[rev-vdW-DF2] a-SiO2 (4.1 OH/nm²), band of the Mo-Cl stretch of Cl bonded to Mo (one mode per cell) at the reacting site before the step O-H* + (O)2MoCl3* → (O)3MoCl2* + HCl (earlier: MoCl5 binds at O-H and loses Cl as HCl, then the grafted group loses Cl as HCl to another O-H), 1.5 nm² per periodic cell (remark: such values missed their lab check in r2SCAN+rVV10; one small patch, and a learned potential made the glass; less sure, as it couples to atoms that were held): harmonic wavenumber = 414 cm-1